Computed values

We ran HSE06-D3(BJ)//r2SCAN+rVV10 on the reaction SiMe3(NEt2) → SiMe3* + NEt2* (SiMe3(NEt2) = (diethylamino)trimethylsilane) on amorphous Al$_{2}$O$_{3}$ with 7.2 OH per 100 Å² of surface (surface cell area 1.11 nm²) (remark: not checked against measurements; one patch of a glass that a learned potential made; the slab has a lower form) and found that its reaction energy to the adsorbed products relative to the separated reactants (annealed surface) is -1.03 eV.
We ran HSE06-D3(BJ)//r2SCAN+rVV10 on the reaction Hthd → thd* + H* (by O-H scission, opening one of the surface's Si-O bonds; Hthd = 2,2,6,6-tetramethyl-3,5-heptanedione (enol)) on methylated amorphous SiO2 (a model of SiOCH), with 2.8 Si-CH3 and 1.4 OH per nm² (1.45 nm² cell) (remark: not checked against measurements; one patch of a glass that a learned potential made; the slab may have a lower form) and found that its reaction energy with the products still adsorbed, referenced to the separated reactants is -0.09 eV.
When the reaction GaCl3 → GaCl2* + Cl* at a full inhibitor layer of (dimethylamino)trimethylsilane (bound by SiMe3(NMe2) → SiC5H14N* + ½ H2; 2.0 per nm²), less one molecule per cell, on bare Mo(110) (1.54 nm² cell) is calculated with r2SCAN+rVV10 (remark: not checked against measurements; other bonds change too), the reaction energy with the products still adsorbed, referenced to the separated reactants is -5.30 eV.
We ran rev-vdW-DF2 on RuO(Me-amd)* → RuO* + Me-amd* over Ru(10$\bar{1}$5) (Me-amd: N,N'-dimethylacetamidinate) (remark: this method puts whole depositions too far uphill) and found that its reaction energy E$_{rxn}$, non-interacting separate adsorbates is -0.33 eV.
When the decomposition of surface-bound BF$_{3}$ to surface-bound BF$_{2}$ and fluorine adatom on Ir(111) is calculated with rev-vdW-DF2 (remark: not checked against measurements), the reaction energy E$_{rxn}$, non-interacting separate adsorbates is 0.82 eV.
When the TaF$_{5}$ + AlH$_{3}$ → AlH$_{3}$F + TaF$_{4}$ reaction with all species adsorbed on Al-terminated Al$_{3}$Ta(110) is calculated with optB88-vdW//rev-vdW-DF2 (remark: this method puts whole depositions too far uphill), the reaction energy E$_{rxn}$, non-interacting separate adsorbates is -0.10 eV.
We ran RPBE//rev-vdW-DF2 on the reaction WCl$_{6}$* + B* → WCl$_{5}$* + BCl* on the W(110) surface (remark: this method puts whole depositions too far uphill) and found that its reaction energy E$_{rxn}$, non-interacting separate adsorbates is -2.92 eV.
We ran r2SCAN+rVV10//rev-vdW-DF2 on the decomposition of surface-bound CH$_{3}$C to surface-bound CH$_{2}$C and hydrogen adatom on Co(0001) (remark: not checked against measurements) and found that its reaction energy E$_{rxn}$, non-interacting separate adsorbates is 0.04 eV.
When SiBr$_{2}$(ads) → SiBr(ads) + Br(ads) on Si-terminated Mo$_{3}$Si(110) is calculated with r2SCAN+rVV10//rev-vdW-DF2 (remark: not checked against measurements), the reaction energy E$_{rxn}$, non-interacting separate adsorbates is -0.12 eV.
We ran rev-vdW-DF2//r2SCAN+rVV10 on the reaction BH3(g) → BH2* + H* (dissociative adsorption) at two neighbouring rebonded atoms at a step's foot (bare Si and bare Si) on clean Si(001)-(2×1) with rebonded SB steps (4.73 nm² supercell) (remark: not checked against measurements; a structure isn't fully relaxed; its electronic state is in doubt; the steps were kept buckled, though a level form with spins is lower in some methods) and found that its product energy referenced to the separated reactants is -2.06 eV.
When CH$_{3}$CH(ads) → CH$_{3}$C(ads) + H(ads) on hexagonal MoSi$_{2}$(10$\bar{1}$1) (Si termination) is calculated with r2SCAN+rVV10//rev-vdW-DF2 (remark: not checked against measurements), the reaction energy E$_{rxn}$, non-interacting separate adsorbates is 0.16 eV.
When CH$_{2}$C(a) → CH$_{2}$(a) + C(a), RuAl(100), Al termination is calculated with r2SCAN+rVV10//rev-vdW-DF2 (remark: not checked against measurements), the reaction energy E$_{rxn}$, non-interacting separate adsorbates is 0.80 eV.
When the reaction of adsorbed cyclo[CCCH$_{2}$CHCCHCHCH$_{2}$] with adsorbed O to adsorbed cyclo[CCCH$_{2}$CHCCCHCH$_{2}$] and OH on Rh(211) is calculated with RPBE//rev-vdW-DF2 (remark: not checked against measurements), the reaction energy E$_{rxn}$, non-interacting separate adsorbates is -0.45 eV.
We ran ωB97M-V//r2SCAN+rVV10 on the etch step (*N)SiF3 + H2O(g) + H2O(g) → *NH + H2O(g) + SiF3(OH)(g) (H2O breaking the last Si-N back bond, with a second H2O as the proton's relay; once the site has reacted with 2 HF; the site also has a dative bond) on Si$_{3}$N$_{4}$(0001) (β phase) covered by NH$_{2}$ at 6.0 per nm² and NH at 6.0 per nm² (1.50 nm² supercell) (remark: not checked against measurements; other bonds change too; the reference surface relaxed to a lower form) and found that its reaction energy from the separated reactants to the separated products is -0.16 eV.
We ran rev-vdW-DF2 on the reaction Al(C2H5)2* → Al(C2H5)* + C2H5* on Al-terminated Al3Ti(110) (remark: this method puts whole depositions too far uphill) and found that its reaction energy E$_{rxn}$, non-interacting separate adsorbates is 0.03 eV.
When CHCHCHCHCH(ads) → CHCHCCHCH(ads) + H(ads) on Si-terminated NiSi$_{2}$(111) is calculated with rev-vdW-DF2 (remark: not checked against measurements), the reaction energy E$_{rxn}$, non-interacting separate adsorbates is -0.17 eV.